Simulation summary

ThCr2Si2-type Pd$_2$Sb$_2$Sr, (101)-oriented surface, terminated by half a layer of Sr over Pd | r²SCAN | work function: 2.9 eV